First-principles data

compound  symmetry  method  volume [Å^3/atom]
lithium cadmium gallium sulfide LiCd2GaS4  I-42m, No. 121  r2SCAN-L  22.7
intermetallic Ba2Sr6Mg  Immm, No. 71  PET-MAD-S 1.6 (machine-learned potential)  52.9
intermetallic Ru3Ir3Co  R3m, No. 160  r2SCAN  13.5
NiCu5Al6  Cmmm  r2SCAN+rVV10  12.6
intermetallic Fe2Pd6Ag  C2/m, No. 12  PET-OMat-S (machine-learned potential)  15.0
BaSrTiSnO6  F-43m, No. 216  PBEsol  12.9
cobalt iron selenide CoFe2Se4  C2/m, No. 12  PBEsol  15.3
arsenic telluride (As2Te3)  C2/m, No. 12  r2SCAN+D3(BJ)  28.1
YbHCl  P4/nmm, No. 129  r2SCAN  16.2
sodium magnesium zirconium selenide Na2MgZrSe4  P2/m, No. 10  TM  22.5
magnesium cyanamide (MgCN2)  P6_3/mmc, No. 194  r2SCAN+rVV10  10.7
BaSrO4  Pmmm  HSE06  16.9
Ni8Sn2Sb  Immm  r2SCAN  13.4
LaTlI  P-3m1  SevenNet-0+D3(BJ) (machine-learned potential)  36.1
NaSr2O6At  Fm-3m, No. 225  PET-MAD-S 1.6+D3(BJ) (machine-learned potential)  14.1
RuSbS  P2_1, No. 4  PET-OMAD-S (machine-learned potential)  18.1